1. tetragonal BaZn₂Bi₂ (I4/mmm), neutral bismuth monovacancy, 25-atom supercell, elemental reference states: GGA-PBEsol ΔEf 1.20 eV
2. orthorhombic PdHgRh₂O₆ (Cmmm), substitutional nitrogen impurity at the oxygen site (2-fold site), site fraction 1/18: HSE density of states N(E) averaged over approximately EF ± 0.4 eV 0.207 states/eV per atom